Task: estimate the rVV10 result for NiSe₂ (space group P6₃mc).
Answer: near-Fermi-level density of states (DOS, window half-width ≈ 0.2 eV) 0.495 states/eV per atom, arithmetic mean of the Voigt and Reuss shear moduli 16.57 GPa, Young's modulus (Voigt–Reuss–Hill average) 45.20 GPa, stiffness matrix element C11 131.8 GPa, stiffness matrix element C12 53.91 GPa and stiffness matrix element C13 29.78 GPa

Task: estimate the PBEsol+DMFT result for TiCoCu (space group I4mm).
Answer: largest persistent d-electron local moment in the paramagnet 0.444 Bohr magnetons, largest instantaneous d-shell magnetic moment 1.623 Bohr magnetons and quasiparticle mass enhancement 1.573

Q: What does Stillinger-Weber (force field) give for CdZnS2 (space group P-4m2) (-1.6% biaxial strain in the (110) plane)?
A: The strain-induced change in total energy is 4.113 meV atom⁻¹ and the avg. in-plane stress (+ = tension) is -1.954 GPa.

Task: estimate the EAM (force field) result for CoNiAl₂ (space group P4/mmm).
Answer: mean atomic volume 13 Å³/atom